Relaxed structures from a DFT study of P on C's site at the Si core of the basal 90° Shockley partial in SiC (P63mc)

They can include metastable forms and reference structures, such as a clean host or a free molecule. Learned potentials proposed many of the starting structures, and made any amorphous part.

The defect in the dipole's cell (C447PSi448, charge +1), relaxed in r2SCAN:
896
Lattice="19.5527 -20.1928 -1.5565 17.7566 20.1928 1.5522 0 0 12.3107" pbc="T T T"
Si 8.976 -2.387 -0.185
C 8.89 -5.505 -0.063
C 17.587 -17.961 -0.013
Si 19.379 -17.339 -0.008
C 19.458 -15.447 -0.01
Si 15.942 -14.79 -0.011
Si 21.247 -14.823 -0.011
C 15.97 -12.903 -0.011
C 21.284 -12.92 -0.013
Si 14.205 -12.272 -0.012
Si 19.513 -12.287 -0.012
Si 24.852 -12.314 -0.019
C 14.204 -10.401 -0.013
C 19.519 -10.395 -0.011
C 24.863 -10.402 -0.012
Si 12.428 -9.789 -0.014
Si 17.741 -9.765 -0.011
Si 23.08 -9.759 -0.012
Si 28.432 -9.775 -0.014
C 12.41 -7.916 -0.019
C 17.718 -7.873 -0.01
C 23.07 -7.847 -0.009
C 28.441 -7.843 -0.008
Si 8.883 -7.353 -0.035
Si 14.169 -7.282 -0.012
Si 19.485 -7.241 -0.009
Si 24.848 -7.206 -0.008
Si 30.244 -7.247 -0.004
C 14.128 -5.406 -0.009
C 19.43 -5.351 -0.007
C 24.818 -5.29 -0.003
C 30.274 -5.328 -0.003
Si 10.644 -4.887 -0.02
Si 5.413 -4.812 -0.022
Si 15.87 -4.748 -0.007
Si 21.192 -4.707 -0.008
Si 32.098 -4.703 -0.007
Si 26.6 -4.63 0.034
C 10.653 -3.057 -0.009
C 5.496 -2.926 -0.019
C 15.77 -2.857 0.001
C 21.074 -2.81 -0.009
C 32.221 -2.79 0.006
Si 13.985 -2.254 0.003
Si 3.798 -2.238 0.01
Si 19.253 -2.197 -0.005
Si 24.58 -2.111 0.031
C 13.782 -0.367 0.027
C 19.046 -0.311 -0.002
C 36.022 -0.301 -0.006
C 26.499 -2.686 0.118
C 4.061 -0.345 0.071
Si 5.938 0.243 0.122
Si 11.989 0.228 0.07
Si 30.52 -2.041 0.16
Si 27.148 0.552 0.381
Si 9.406 0.203 1.201
C 8.075 -3.028 1.362
Si 25.06 0.541 1.41
C 8.968 2.095 1.412
C 20.238 -17.978 1.533
C 22.122 -15.465 1.529
C 16.808 -15.43 1.527
Si 23.922 -14.852 1.522
Si 18.587 -14.806 1.527
C 13.325 -12.88 1.528
C 18.623 -12.911 1.527
C 23.953 -12.94 1.522
Si 16.857 -12.279 1.526
Si 22.178 -12.296 1.526
C 11.548 -10.409 1.526
C 16.859 -10.397 1.527
C 22.189 -10.394 1.528
C 27.538 -10.412 1.524
Si 9.772 -9.806 1.523
Si 15.083 -9.775 1.527
Si 20.406 -9.762 1.528
Si 25.759 -9.759 1.525
C 9.764 -7.943 1.511
C 15.061 -7.893 1.525
C 20.387 -7.862 1.53
C 25.761 -7.832 1.529
Si 11.528 -7.325 1.525
Si 16.821 -7.256 1.529
Si 22.161 -7.228 1.53
Si 27.547 -7.194 1.534
C 6.259 -5.456 1.515
C 11.508 -5.464 1.529
C 16.768 -5.371 1.532
C 22.111 -5.332 1.532
C 27.557 -5.262 1.544
Si 8.031 -4.877 1.457
Si 13.24 -4.787 1.529
Si 18.52 -4.726 1.532
Si 23.879 -4.678 1.537
Si 29.389 -4.666 1.541
C 2.897 -2.871 1.541
C 13.166 -2.897 1.541
C 18.405 -2.833 1.535
C 23.747 -2.783 1.55
Si 6.377 -2.358 1.525
Si 11.395 -2.311 1.525
Si 16.603 -2.216 1.542
Si 21.914 -2.173 1.54
Si 33.166 -2.17 1.549
C 21.678 -0.291 1.534
C 33.383 -0.277 1.507
Si 19.88 0.331 1.542
Si 35.182 0.342 1.528
Si 29.933 0.423 1.539
C 14.379 2.177 1.55
C 19.718 2.222 1.543
Si 5.186 2.796 1.544
Si 10.752 2.755 1.515
Si 16.149 2.821 1.546
Si 21.459 2.869 1.542
Si 31.863 2.904 1.546
C 5.25 4.697 1.535
C 10.688 4.658 1.53
C 16.066 4.712 1.542
C 21.392 4.752 1.546
C 31.922 4.785 1.543
Si 7.058 5.305 1.508
Si 12.469 5.312 1.539
Si 17.835 5.355 1.543
Si 28.424 5.462 1.547
C 7.077 7.228 1.527
C 12.444 7.224 1.54
C 17.797 7.251 1.543
C 23.117 7.285 1.548
C 28.425 7.324 1.542
Si 10.655 7.846 1.538
Si 16.013 7.868 1.543
Si 21.34 7.889 1.545
Si 26.649 7.918 1.548
C 10.659 9.766 1.542
C 16.008 9.764 1.543
C 21.329 9.766 1.542
C 26.643 9.777 1.538
Si 14.232 10.397 1.543
Si 19.559 10.396 1.543
Si 24.867 10.384 1.54
C 14.254 12.307 1.546
C 19.574 12.287 1.544
C 24.866 12.251 1.535
Si 16.046 12.927 1.546
Si 21.35 12.899 1.542
C 16.102 14.824 1.549
C 21.393 14.78 1.542
Si 17.901 15.449 1.549
C 29.469 -2.76 1.572
Si 27.66 -2.082 1.614
C 11.154 -0.422 1.591
C 1.353 -0.316 1.551
C 16.386 -0.331 1.558
Si 3.161 0.303 1.567
Si 14.565 0.284 1.583
C 3.358 2.195 1.551
C 30.083 2.303 1.562
C 24.904 2.392 1.552
Si 26.656 2.998 1.604
C 26.662 4.849 1.574
Si 23.142 5.409 1.553
C 18.017 17.346 1.555
Si 16.275 17.997 1.553
C 28.161 -0.233 1.725
C 6.749 -0.523 1.757
C 8.28 -0.527 2.471
Si 8.81 -2.358 2.905
Si 8.883 -7.34 3.045
C 8.879 -5.48 3.019
Si 10.618 -4.832 3.049
Si 24.67 -2.116 3.047
C 24.401 -0.235 3.003
C 30.828 -0.245 3.018
Si 7.944 2.717 2.971
C 7.955 4.641 3.026
C 17.58 -17.962 3.065
Si 19.374 -17.338 3.069
C 19.455 -15.447 3.067
Si 15.951 -14.778 3.067
Si 21.244 -14.821 3.066
C 15.977 -12.895 3.067
C 21.282 -12.92 3.064
Si 14.208 -12.274 3.068
Si 19.511 -12.287 3.066
Si 24.855 -12.313 3.058
C 14.206 -10.403 3.066
C 19.519 -10.395 3.067
C 24.866 -10.399 3.064
Si 12.431 -9.794 3.064
Si 17.74 -9.766 3.067
Si 23.083 -9.757 3.066
Si 28.433 -9.765 3.064
C 12.417 -7.926 3.059
C 17.717 -7.874 3.068
C 23.075 -7.844 3.068
C 28.443 -7.831 3.073
Si 14.171 -7.283 3.063
Si 19.484 -7.242 3.069
Si 24.856 -7.2 3.068
Si 30.238 -7.215 3.078
C 14.13 -5.407 3.064
C 19.429 -5.353 3.071
C 24.83 -5.287 3.069
C 30.269 -5.294 3.085
Si 5.414 -4.818 3.064
Si 15.869 -4.746 3.07
Si 21.19 -4.708 3.072
Si 32.097 -4.7 3.076
Si 26.618 -4.619 3.077
C 5.502 -2.941 3.072
C 10.576 -2.937 3.056
C 15.765 -2.853 3.078
C 21.066 -2.816 3.075
C 32.196 -2.801 3.082
C 26.571 -2.684 3.078
Si 3.794 -2.248 3.08
Si 13.975 -2.248 3.085
Si 19.25 -2.198 3.076
Si 30.424 -2.108 3.1
C 13.695 -0.366 3.14
C 3.979 -0.349 3.109
C 19.037 -0.315 3.074
C 36.015 -0.301 3.077
Si 5.771 0.24 3.145
Si 0.518 0.323 3.094
Si 17.238 0.312 3.086
Si 22.541 0.363 3.051
Si 32.576 0.367 3.055
C 6.072 2.131 3.067
C 11.661 2.119 3.086
C 17.065 2.205 3.082
C 22.349 2.249 3.082
C 32.714 2.259 3.077
C 27.524 2.38 3.148
Si 2.494 2.832 3.093
Si 13.45 2.781 3.089
Si 18.818 2.845 3.08
Si 24.063 2.934 3.103
Si 34.492 2.875 3.077
Si 29.273 3.011 3.095
C 13.376 4.68 3.08
C 18.738 4.731 3.081
C 24.027 4.803 3.102
C 29.298 4.857 3.083
Si 9.759 5.276 3.065
Si 15.156 5.333 3.082
Si 20.496 5.376 3.083
Si 25.779 5.448 3.108
Si 31.07 5.442 3.082
C 9.758 7.205 3.075
C 15.122 7.237 3.082
C 20.462 7.263 3.083
C 25.768 7.312 3.091
Si 7.978 7.858 3.07
Si 13.335 7.855 3.081
Si 18.682 7.878 3.082
Si 23.992 7.906 3.086
Si 29.309 7.922 3.082
C 13.335 9.762 3.083
C 18.673 9.765 3.082
C 23.983 9.771 3.08
Si 11.557 10.405 3.085
Si 16.901 10.397 3.082
Si 22.212 10.391 3.081
C 11.576 12.327 3.093
C 16.922 12.297 3.084
C 22.218 12.271 3.08
Si 13.374 12.942 3.087
Si 18.704 12.917 3.084
Si 23.992 12.869 3.073
C 13.42 14.846 3.089
C 18.759 14.807 3.086
Si 20.546 15.427 3.084
Si 15.236 15.463 3.09
C 15.357 17.362 3.096
Si 18.924 17.98 3.095
Si 11.818 0.219 3.187
Si 27.874 0.57 3.443
Si 8.342 0.213 4.293
C 8.061 -3.008 4.495
Si 29.972 0.551 4.47
C 8.797 2.081 4.502
C 20.237 -17.976 4.606
C 22.122 -15.463 4.603
C 16.806 -15.432 4.605
Si 18.587 -14.807 4.606
Si 23.921 -14.849 4.596
C 13.322 -12.887 4.606
C 18.623 -12.912 4.606
C 23.954 -12.938 4.596
Si 16.857 -12.279 4.606
Si 22.178 -12.295 4.602
C 11.549 -10.409 4.603
C 16.858 -10.396 4.606
C 22.19 -10.393 4.604
C 27.538 -10.41 4.599
Si 9.772 -9.807 4.598
Si 15.083 -9.773 4.605
Si 20.407 -9.76 4.605
Si 25.759 -9.755 4.603
C 9.765 -7.945 4.584
C 15.06 -7.891 4.604
C 20.391 -7.859 4.607
C 25.76 -7.829 4.607
Si 11.527 -7.322 4.589
Si 16.82 -7.256 4.606
Si 22.166 -7.223 4.607
Si 27.543 -7.181 4.613
C 6.26 -5.463 4.597
C 11.506 -5.459 4.582
C 16.767 -5.371 4.609
C 22.122 -5.324 4.608
C 27.535 -5.242 4.625
Si 8.023 -4.868 4.556
Si 13.246 -4.798 4.603
Si 18.519 -4.726 4.61
Si 23.897 -4.668 4.607
Si 29.342 -4.61 4.608
C 2.902 -2.866 4.621
C 13.18 -2.918 4.613
C 18.401 -2.834 4.613
C 23.803 -2.765 4.599
C 29.34 -2.632 4.604
Si 11.414 -2.365 4.626
Si 6.381 -2.299 4.608
Si 16.603 -2.217 4.617
Si 21.937 -2.171 4.603
Si 33.148 -2.172 4.609
C 1.371 -0.316 4.641
C 16.398 -0.331 4.624
C 21.685 -0.292 4.581
C 33.372 -0.28 4.606
Si 14.59 0.286 4.64
Si 19.881 0.329 4.602
Si 35.173 0.341 4.617
Si 25.112 0.391 4.6
C 3.373 2.189 4.634
C 14.394 2.18 4.623
C 19.715 2.221 4.617
C 24.954 2.287 4.633
C 30.141 2.397 4.621
Si 10.683 2.683 4.598
Si 5.207 2.782 4.627
Si 16.157 2.824 4.621
Si 21.456 2.868 4.618
Si 31.894 2.943 4.617
C 10.655 4.618 4.61
C 5.258 4.687 4.615
C 16.07 4.714 4.62
C 21.39 4.752 4.621
C 26.661 4.835 4.649
C 31.941 4.812 4.618
Si 7.065 5.292 4.588
Si 12.451 5.293 4.616
Si 17.837 5.357 4.62
Si 23.137 5.419 4.628
Si 28.423 5.454 4.631
C 7.08 7.221 4.604
C 12.435 7.214 4.618
C 17.799 7.252 4.621
C 23.113 7.292 4.624
C 28.424 7.319 4.623
Si 10.652 7.848 4.615
Si 16.014 7.868 4.62
Si 21.338 7.892 4.622
Si 26.649 7.917 4.627
C 10.657 9.768 4.62
C 16.009 9.764 4.621
C 21.328 9.768 4.62
C 26.643 9.775 4.616
Si 14.233 10.399 4.621
Si 19.558 10.396 4.621
Si 24.868 10.386 4.617
C 14.256 12.308 4.624
C 19.574 12.286 4.622
C 24.867 12.255 4.612
Si 16.047 12.927 4.624
Si 21.349 12.898 4.62
C 16.104 14.822 4.626
C 21.393 14.778 4.621
Si 17.902 15.45 4.627
C 18.02 17.348 4.634
Si 16.277 17.996 4.634
Si 27.376 -2.06 4.674
C 6.597 -0.403 4.687
Si 3.19 0.299 4.667
Si 26.664 2.976 4.676
C 11.024 -0.535 4.835
C 26.892 -0.23 4.798
C 9.483 -0.555 5.513
Si 8.976 -2.387 5.97
C 17.587 -17.961 6.14
Si 19.379 -17.338 6.145
C 19.458 -15.447 6.144
Si 15.942 -14.79 6.144
Si 21.247 -14.822 6.143
C 15.97 -12.902 6.144
C 21.284 -12.92 6.142
Si 14.205 -12.272 6.144
Si 19.513 -12.286 6.143
Si 24.853 -12.311 6.135
C 14.203 -10.401 6.143
C 19.519 -10.395 6.143
C 24.865 -10.398 6.141
Si 12.428 -9.789 6.141
Si 17.741 -9.765 6.144
Si 23.082 -9.756 6.143
Si 28.433 -9.766 6.139
C 12.41 -7.916 6.136
C 17.718 -7.873 6.145
C 23.074 -7.844 6.146
C 28.443 -7.832 6.146
Si 8.883 -7.353 6.12
Si 14.169 -7.282 6.143
Si 19.485 -7.241 6.145
Si 24.855 -7.199 6.146
Si 30.238 -7.215 6.135
C 8.89 -5.504 6.092
C 14.127 -5.406 6.146
C 19.431 -5.351 6.147
C 30.267 -5.294 6.132
Si 10.644 -4.887 6.136
Si 5.413 -4.813 6.134
Si 15.87 -4.748 6.149
Si 21.193 -4.707 6.145
Si 32.091 -4.693 6.141
C 10.653 -3.057 6.146
C 5.497 -2.927 6.136
C 21.072 -2.811 6.141
C 32.177 -2.781 6.135
Si 19.253 -2.197 6.148
Si 30.385 -2.104 6.096
C 24.227 -0.258 6.104
C 36.026 -0.302 6.147
C 30.648 -0.211 6.072
Si 22.479 0.354 6.129
Si 32.51 0.378 6.121
C 11.687 2.12 6.141
Si 7.955 2.721 6.09
C 7.959 4.644 6.125
Si 9.759 5.279 6.144
Si 7.978 7.86 6.146
C 24.827 -5.284 6.153
Si 26.615 -4.617 6.185
C 15.769 -2.857 6.156
C 26.564 -2.681 6.248
Si 13.984 -2.254 6.158
Si 3.799 -2.238 6.166
Si 24.629 -2.112 6.166
C 13.781 -0.367 6.182
C 4.061 -0.345 6.226
C 19.046 -0.312 6.151
Si 11.989 0.228 6.226
Si 0.513 0.325 6.166
Si 17.232 0.311 6.165
C 6.102 2.14 6.183
C 17.063 2.204 6.162
C 22.341 2.248 6.152
C 32.702 2.26 6.154
C 27.513 2.355 6.228
Si 2.491 2.835 6.166
Si 13.463 2.793 6.153
Si 18.818 2.842 6.158
Si 24.06 2.937 6.155
Si 34.488 2.872 6.157
Si 29.265 2.959 6.172
C 13.381 4.687 6.155
C 18.738 4.729 6.159
C 24.025 4.804 6.159
C 29.291 4.826 6.167
Si 15.158 5.337 6.156
Si 20.496 5.374 6.16
Si 25.779 5.444 6.182
Si 31.063 5.431 6.159
C 9.758 7.208 6.152
C 15.124 7.239 6.158
C 20.462 7.263 6.16
C 25.768 7.31 6.168
Si 13.335 7.855 6.156
Si 18.682 7.878 6.16
Si 23.992 7.905 6.163
Si 29.309 7.923 6.16
C 13.335 9.762 6.158
C 18.673 9.765 6.16
C 23.984 9.771 6.157
Si 11.557 10.407 6.158
Si 16.901 10.397 6.16
Si 22.212 10.391 6.158
C 11.578 12.327 6.162
C 16.923 12.296 6.162
C 22.218 12.27 6.158
Si 13.375 12.943 6.164
Si 18.705 12.917 6.161
Si 23.993 12.866 6.152
C 13.425 14.846 6.167
C 18.76 14.808 6.164
Si 20.547 15.43 6.163
Si 15.236 15.464 6.166
C 15.35 17.364 6.169
Si 18.93 17.981 6.174
Si 5.938 0.243 6.278
Si 27.164 0.541 6.529
Si 9.406 0.203 7.356
C 8.075 -3.028 7.518
Si 8.031 -4.877 7.612
C 29.47 -2.759 7.648
C 33.382 -0.277 7.649
Si 25.067 0.538 7.561
C 8.968 2.095 7.568
C 20.238 -17.978 7.688
C 22.122 -15.465 7.684
C 16.81 -15.427 7.682
Si 23.922 -14.852 7.676
Si 18.589 -14.804 7.682
C 13.325 -12.882 7.683
C 18.624 -12.91 7.682
C 23.954 -12.94 7.675
Si 16.857 -12.279 7.682
Si 22.179 -12.296 7.68
C 11.548 -10.41 7.682
C 16.859 -10.397 7.682
C 22.189 -10.394 7.681
C 27.538 -10.413 7.676
Si 9.772 -9.806 7.679
Si 15.083 -9.775 7.682
Si 20.406 -9.762 7.683
Si 25.759 -9.759 7.68
C 9.764 -7.943 7.666
C 15.061 -7.893 7.681
C 20.387 -7.862 7.684
C 25.761 -7.832 7.685
Si 11.528 -7.325 7.681
Si 16.821 -7.256 7.684
Si 22.161 -7.227 7.684
Si 27.548 -7.194 7.689
C 6.259 -5.457 7.671
C 11.508 -5.464 7.684
C 16.768 -5.371 7.687
C 22.111 -5.332 7.686
C 27.558 -5.261 7.704
Si 13.24 -4.787 7.684
Si 18.52 -4.726 7.686
Si 23.88 -4.678 7.686
Si 29.39 -4.666 7.678
C 2.897 -2.871 7.696
C 13.166 -2.897 7.697
C 18.405 -2.833 7.689
C 23.749 -2.783 7.679
Si 6.377 -2.358 7.681
Si 11.395 -2.311 7.681
Si 16.603 -2.216 7.696
Si 21.915 -2.173 7.682
Si 33.168 -2.17 7.659
C 11.154 -0.422 7.747
C 1.353 -0.316 7.705
C 16.386 -0.331 7.713
C 21.678 -0.292 7.682
Si 3.161 0.303 7.722
Si 14.565 0.284 7.738
Si 19.88 0.33 7.693
Si 35.182 0.342 7.675
Si 29.928 0.426 7.658
C 3.358 2.195 7.706
C 14.379 2.177 7.705
C 19.718 2.222 7.696
C 30.083 2.305 7.708
C 24.907 2.389 7.709
Si 5.186 2.796 7.699
Si 10.752 2.755 7.67
Si 16.149 2.821 7.7
Si 21.46 2.869 7.693
Si 31.863 2.905 7.696
C 5.25 4.697 7.69
C 10.688 4.658 7.686
C 16.066 4.712 7.697
C 21.392 4.752 7.7
C 26.664 4.846 7.731
C 31.922 4.785 7.697
Si 7.058 5.306 7.663
Si 12.469 5.313 7.694
Si 17.835 5.355 7.697
Si 23.141 5.409 7.705
Si 28.424 5.461 7.704
C 7.077 7.229 7.681
C 12.444 7.224 7.695
C 17.798 7.251 7.698
C 23.117 7.285 7.702
C 28.425 7.323 7.699
Si 10.654 7.848 7.692
Si 16.013 7.868 7.698
Si 21.34 7.889 7.699
Si 26.649 7.918 7.704
C 10.657 9.767 7.695
C 16.009 9.763 7.699
C 21.329 9.766 7.698
C 26.643 9.777 7.693
Si 14.233 10.397 7.698
Si 19.559 10.396 7.698
Si 24.867 10.384 7.695
C 14.257 12.305 7.7
C 19.574 12.286 7.7
C 24.866 12.251 7.69
Si 16.047 12.926 7.7
Si 21.35 12.898 7.697
C 16.104 14.821 7.703
C 21.394 14.78 7.698
Si 17.903 15.449 7.703
C 18.021 17.345 7.708
Si 16.28 17.996 7.702
Si 27.659 -2.085 7.756
Si 26.66 2.993 7.759
C 6.749 -0.523 7.913
C 28.163 -0.237 7.896
C 8.279 -0.527 8.627
Si 30.559 -2.038 9.031
Si 8.81 -2.358 9.061
C 30.853 -0.202 9.137
Si 7.944 2.717 9.126
C 17.582 -17.96 9.22
Si 19.375 -17.337 9.224
C 19.456 -15.446 9.222
Si 15.952 -14.778 9.222
Si 21.245 -14.821 9.221
C 15.976 -12.896 9.222
C 21.283 -12.919 9.219
Si 14.208 -12.275 9.223
Si 19.512 -12.286 9.221
Si 24.854 -12.316 9.212
C 14.206 -10.404 9.222
C 19.519 -10.395 9.222
C 24.864 -10.403 9.217
Si 12.431 -9.794 9.219
Si 17.74 -9.766 9.222
Si 23.081 -9.76 9.22
Si 28.432 -9.774 9.217
C 12.417 -7.926 9.214
C 17.717 -7.874 9.223
C 23.07 -7.847 9.222
C 28.441 -7.843 9.227
Si 8.883 -7.34 9.2
Si 14.171 -7.283 9.218
Si 19.484 -7.242 9.223
Si 24.849 -7.208 9.222
Si 30.244 -7.247 9.217
C 8.879 -5.48 9.175
C 14.131 -5.407 9.219
C 19.429 -5.352 9.226
C 24.82 -5.293 9.225
C 30.277 -5.33 9.22
Si 5.413 -4.818 9.22
Si 10.618 -4.832 9.204
Si 15.87 -4.746 9.226
Si 21.19 -4.709 9.225
Si 32.103 -4.709 9.224
Si 26.603 -4.633 9.228
C 5.501 -2.941 9.228
C 10.576 -2.937 9.211
C 15.766 -2.853 9.233
C 21.068 -2.815 9.224
C 32.239 -2.805 9.211
C 26.51 -2.687 9.211
Si 3.793 -2.248 9.235
Si 13.976 -2.248 9.24
Si 19.251 -2.198 9.229
Si 24.625 -2.115 9.182
C 19.037 -0.314 9.227
C 36.012 -0.299 9.229
C 24.382 -0.231 9.154
Si 0.516 0.324 9.248
Si 17.238 0.312 9.241
Si 22.529 0.366 9.201
Si 32.598 0.388 9.196
C 6.071 2.131 9.222
C 11.661 2.119 9.241
C 17.065 2.205 9.237
C 22.344 2.251 9.235
C 32.722 2.269 9.229
Si 2.494 2.832 9.247
Si 13.451 2.781 9.244
Si 18.818 2.845 9.234
Si 34.498 2.881 9.23
Si 29.278 3.003 9.249
C 7.955 4.641 9.181
C 13.376 4.68 9.235
C 18.738 4.731 9.236
C 29.299 4.851 9.24
Si 9.759 5.276 9.22
Si 15.156 5.333 9.237
Si 20.496 5.376 9.237
Si 31.07 5.44 9.237
C 9.758 7.205 9.229
C 15.123 7.237 9.237
C 20.462 7.264 9.238
C 25.768 7.312 9.246
Si 7.978 7.858 9.223
Si 13.335 7.855 9.236
Si 18.682 7.878 9.237
Si 23.992 7.906 9.241
Si 29.309 7.921 9.238
C 13.335 9.762 9.237
C 18.673 9.765 9.237
C 23.983 9.771 9.235
Si 11.557 10.405 9.232
Si 16.901 10.397 9.238
Si 22.211 10.391 9.236
C 11.576 12.327 9.231
C 16.922 12.297 9.24
C 22.218 12.271 9.235
Si 13.374 12.942 9.236
Si 18.704 12.917 9.239
Si 23.992 12.868 9.229
C 13.42 14.847 9.237
C 18.759 14.807 9.242
Si 20.546 15.427 9.24
Si 15.236 15.463 9.239
C 15.358 17.363 9.236
Si 18.924 17.98 9.249
C 13.696 -0.366 9.295
C 3.978 -0.349 9.265
Si 5.771 0.24 9.301
Si 11.818 0.219 9.342
C 27.529 2.371 9.308
Si 24.057 2.941 9.253
C 24.025 4.807 9.254
Si 25.778 5.448 9.262
Si 27.87 0.56 9.602
Si 8.342 0.213 10.448
Si 29.986 0.528 10.633
C 9.765 -7.945 10.739
Si 11.527 -7.322 10.744
C 11.507 -5.459 10.737
Si 8.023 -4.868 10.711
C 8.06 -3.007 10.651
C 21.679 -0.29 10.736
C 8.797 2.081 10.658
Si 7.065 5.292 10.742
C 20.236 -17.976 10.762
C 22.121 -15.463 10.758
C 16.808 -15.429 10.761
Si 23.921 -14.85 10.752
Si 18.588 -14.805 10.762
C 13.322 -12.888 10.762
C 18.624 -12.911 10.761
C 23.954 -12.939 10.752
Si 16.857 -12.279 10.762
Si 22.178 -12.296 10.757
C 11.549 -10.41 10.758
C 16.859 -10.397 10.762
C 22.189 -10.395 10.76
C 27.536 -10.415 10.755
Si 9.772 -9.807 10.754
Si 15.083 -9.773 10.76
Si 20.406 -9.761 10.761
Si 25.753 -9.768 10.758
C 15.06 -7.891 10.759
C 20.389 -7.86 10.762
C 25.746 -7.847 10.763
Si 16.82 -7.256 10.761
Si 22.163 -7.225 10.762
Si 27.523 -7.221 10.768
C 6.259 -5.463 10.752
C 16.768 -5.371 10.764
C 22.117 -5.326 10.764
C 27.506 -5.291 10.78
Si 13.246 -4.798 10.758
Si 29.334 -4.83 10.763
Si 18.519 -4.726 10.765
Si 23.889 -4.672 10.762
C 2.899 -2.865 10.776
C 13.18 -2.918 10.768
C 18.404 -2.833 10.768
C 23.788 -2.765 10.755
P 29.284 -2.579 10.751
Si 11.414 -2.365 10.781
Si 6.381 -2.299 10.764
Si 16.604 -2.217 10.772
Si 21.926 -2.17 10.758
Si 33.157 -2.16 10.764
Si 27.089 -1.985 10.834
C 6.597 -0.403 10.843
C 1.368 -0.316 10.796
C 16.4 -0.331 10.779
C 33.372 -0.271 10.76
Si 3.188 0.299 10.822
Si 14.591 0.287 10.795
Si 19.877 0.331 10.757
Si 35.177 0.344 10.771
Si 25.062 0.423 10.753
C 3.372 2.189 10.789
C 14.395 2.18 10.778
C 19.712 2.222 10.772
C 24.94 2.304 10.787
C 30.144 2.379 10.776
Si 10.683 2.683 10.754
Si 5.206 2.782 10.782
Si 16.157 2.824 10.776
Si 21.452 2.87 10.773
Si 31.897 2.941 10.773
Si 26.661 2.977 10.831
C 10.655 4.618 10.765
C 5.257 4.687 10.77
C 16.07 4.714 10.775
C 21.389 4.753 10.776
C 26.659 4.834 10.804
C 31.941 4.809 10.774
Si 12.452 5.292 10.771
Si 17.838 5.357 10.775
Si 23.135 5.421 10.782
Si 28.423 5.451 10.787
C 7.08 7.22 10.759
C 12.436 7.213 10.773
C 17.799 7.252 10.776
C 23.113 7.293 10.779
C 28.424 7.316 10.778
Si 10.653 7.847 10.769
Si 16.014 7.868 10.775
Si 21.337 7.892 10.777
Si 26.65 7.917 10.782
C 10.659 9.767 10.772
C 16.008 9.764 10.776
C 21.327 9.768 10.775
C 26.643 9.775 10.771
Si 14.232 10.399 10.775
Si 19.558 10.396 10.776
Si 24.868 10.386 10.772
C 14.254 12.31 10.777
C 19.573 12.286 10.777
C 24.867 12.255 10.767
Si 16.046 12.928 10.778
Si 21.349 12.898 10.775
C 16.102 14.825 10.78
C 21.392 14.779 10.777
Si 17.901 15.451 10.781
C 18.016 17.349 10.787
Si 16.272 17.998 10.783
C 26.825 -0.178 10.95
C 11.024 -0.535 10.991
C 9.483 -0.555 11.668
Si 7.955 2.721 12.245
C 24.21 -0.253 12.265
C 30.692 -0.179 12.266
Si 0.511 0.325 12.322
Si 17.232 0.312 12.322
Si 22.466 0.357 12.289
Si 32.534 0.395 12.29
C 6.102 2.14 12.338
C 11.687 2.12 12.297
C 17.063 2.204 12.318
C 22.335 2.251 12.309
C 32.71 2.269 12.313
Si 2.491 2.835 12.322
Si 13.463 2.793 12.308
Si 18.818 2.842 12.315
Si 24.052 2.945 12.313
Si 34.494 2.877 12.314
Si 29.266 2.95 12.33
C 7.958 4.644 12.28
C 13.381 4.687 12.311
C 18.738 4.73 12.315
C 24.022 4.809 12.316
C 29.292 4.819 12.322
Si 9.759 5.279 12.299
Si 15.159 5.336 12.312
Si 20.496 5.375 12.316
Si 25.778 5.446 12.336
Si 31.063 5.428 12.315
C 9.759 7.207 12.307
C 15.124 7.238 12.313
C 20.462 7.263 12.316
C 25.768 7.311 12.322
Si 7.977 7.856 12.301
Si 13.336 7.854 12.311
Si 18.682 7.878 12.315
Si 23.992 7.905 12.318
Si 29.309 7.922 12.315
C 13.336 9.76 12.313
C 18.673 9.765 12.315
C 23.983 9.771 12.312
Si 11.559 10.4 12.313
Si 16.9 10.397 12.315
Si 22.211 10.391 12.314
C 11.578 12.319 12.318
C 16.921 12.297 12.317
C 22.218 12.27 12.313
Si 13.374 12.94 12.319
Si 18.704 12.918 12.317
Si 23.993 12.866 12.308
C 13.424 14.849 12.322
C 18.759 14.809 12.319
Si 20.546 15.43 12.318
Si 15.237 15.466 12.321
C 15.35 17.367 12.324
Si 18.925 17.981 12.33
C 27.509 2.357 12.382
